Formula & Theory & Remark & Hole injection barrier [eV] \\
\hline
amorphous Ti0.8Mg0.2O1.8/GaN & r2SCAN with hybrid band edges & a learned potential made the glass & 1.07 \\